Calculated properties

Crystal, System, Method, Remark, Result
bare Ni(111), "ordered monolayer of the alcohol C8H18O (R-OH → RO* + ½ H2, R = octyl), 5.5 molecules per nm², 2 per cell", optB88-vdW on rev-vdW-DF2 geometries, not checked against measurements, energy change per molecule on reaction of the gas with the uncoated surface (negative if energy is released) -1.35 eV
"bare tetragonal SrTiO3(001), SrO-ended", "ordered monolayer of the carboxylic acid C19H38O2 (R-COOH → RCOO* + H*, R = octadecyl, H* on a surface anion), grafting density 4.95 molecules/nm², 3 per simulation cell", optB88-vdW on rev-vdW-DF2 geometries, not checked against measurements, energy change per molecule on reaction of the gas with the uncoated surface (negative if energy is released) -4.21 eV
clean monoclinic ZrO2(-111), "ordered monolayer of the thiol C6H5F9S (R-SH → RS* + H*, R = 1H,1H,2H,2H-perfluorohexyl, H* on a surface anion), grafting density 2.25 molecules/nm², 1 per simulation cell", rev-vdW-DF2, not checked against measurements, energy change per molecule on reaction of the gas with the uncoated surface (negative if energy is released) -1.92 eV; area-normalized reaction energy with respect to the uncoated substrate and the vapor (negative values favorable) -4.3 eV/nm²
unmodified platinum (111), "ordered monolayer of the phosphonic acid C7H9O3P (R-PO(OH)2 → RPO3H* + ½ H2, R = benzyl), grafting density 5 molecules/nm², 2 per simulation cell", BEEF-vdW on rev-vdW-DF2 geometries, not checked against measurements, energy change per molecule on reaction of the gas with the uncoated surface (negative if energy is released) -0.11 eV; bare-substrate work function 5.91 eV
unmodified copper (100), "ordered monolayer of the carboxylic acid C12H25NO2 (R-COOH → RCOO* + ½ H2, R = 11-aminoundecyl), grafting density 3.94 molecules/nm², 1 per simulation cell", BEEF-vdW on rev-vdW-DF2 geometries, not checked against measurements, energy change per molecule on reaction of the gas with the uncoated surface (negative if energy is released) -1.33 eV; bare-substrate work function 4.73 eV
bare Rh(111), "ordered monolayer of the amine C6H7N (R-NH2 → RNH2*, R = phenyl), 4.02 molecules per nm², 2 per cell", rev-vdW-DF2, not checked against measurements, energy change per molecule on reaction of the gas with the uncoated surface (negative if energy is released) -1.16 eV; area-normalized reaction energy with respect to the uncoated substrate and the vapor (negative values favorable) -4.7 eV/nm²; bare-substrate work function 5.45 eV
pristine (110) face of RuAl, "ordered monolayer of the thiol C6HF5S (R-SH → RS* + ½ H2, R = pentafluorophenyl), grafting density 3.19 molecules/nm², 2 per simulation cell", r2SCAN+rVV10 on rev-vdW-DF2 geometries, not checked against measurements; r2SCAN+rVV10's magnetism here may be an artefact, energy change per molecule on reaction of the gas with the uncoated surface (negative if energy is released) -2.46 eV; bare-substrate work function 4.82 eV